Calculated properties

Within r²SCAN, β-ZrNiH (Cmcm) is found to have a shear modulus of elasticity of 39.6 GPa, a Young modulus of 109 GPa, a Poisson's coefficient ν of 0.38, a theoretical density of 7.30 g/cm³, a bulk modulus (K) of 144 GPa and a universal anisotropy index A^U of 3.5.
Within r²SCAN, monoclinic YAu3Zn9 (C2/m) is found to have a CIELAB lightness L* of 83, an a* coordinate in CIELAB color space of 6, a color parameter b* of 9 and a CIELAB chroma of 11.
Within r²SCAN+U, Ra3Fe2AmO9 (P-3m1) is found to have a mean net atomic charge of Ra from Bader analysis of 1.62 e, a mean net atomic charge of Fe from Bader analysis of 1.88 e, a mean net atomic charge of Am from Bader analysis of 2.41 e and a mean net atomic charge of O from Bader analysis of -1.23 e.
Within r²SCAN, monoclinic Ag8In2Al (C2/m) is found to have a ħω_p of 6.28 eV, a square root of the mean-square Fermi velocity of 10.4 ×10⁵ m/s, a ρ·λ of 13.7 ×10⁻¹⁶ Ω m², a plasma frequency along the direction where it is lowest of 5.52 eV, a Drude plasma energy (maximum over directions) of 7.34 eV and a figure of merit ρλ along the optimal transport axis of 10.7 ×10⁻¹⁶ Ω m².
rhombohedral lithium metaniobate (R3m) was studied in r²SCAN, where its formation enthalpy equals -2.69 eV per atom. Measurements on LiNbO3 (hexagonal, R3c) find a formation enthalpy of -1365.2 kJ/mol (298 K).
rhombohedral RbNa2PmI6 (R3) was studied in r²SCAN+rVV10 (remark: 4f levels left out), where its energy above the convex hull equals 49 meV/atom, its theoretical density equals 4.09 g/cm³ and its DFT+SOC formation energy equals -1.540 eV per atom.
NaCdInF6 (P42nm) was studied in r²SCAN, where its ΔE(VB1–VB2) equals 0.00 eV.
Within r²SCAN+rVV10, KGaSnTe3 (Cmcm) is found to have a volume per atom of 33.4 A^3/atom.
Within r²SCAN, rhombohedral La3ScAl8 (R3m) is found to have an average volume of lanthanum atoms by Bader partitioning of 23.2 Å^3, an average volume of scandium atoms by Bader partitioning of 14.1 Å^3 and an average volume of aluminum atoms by Bader partitioning of 21.6 Å^3.
Within r²SCAN+rVV10, C15H10Cl4N2O5 (P-1) is found to have a N 2p orbital occupancy per atom of 3.7, a N 2p-band center vs. VBM (occupied states) of -6.09 eV, a Cl 3p orbital occupancy per atom of 5.0 and a Cl 3p-band center vs. VBM (occupied states) of -3.22 eV.
orthorhombic Y3Ru4Si12 (Cmce) was studied in r²SCAN, where its shear modulus of elasticity equals 104 GPa, its Young modulus equals 255 GPa, its Poisson's coefficient ν equals 0.23, its theoretical density equals 5.52 g/cm³, its bulk modulus (K) equals 156 GPa and its universal anisotropy index A^U equals 0.05.
MgCuAg2 (I-4m2) was studied in r²SCAN, where its ħω_p equals 8.69 eV, its square root of the mean-square Fermi velocity equals 12.9 ×10⁵ m/s, its ρ·λ equals 8.53 ×10⁻¹⁶ Ω m², its plasma frequency along the direction where it is lowest equals 8.49 eV, its Drude plasma energy (maximum over directions) equals 9.07 eV and its figure of merit ρλ along the optimal transport axis equals 7.76 ×10⁻¹⁶ Ω m².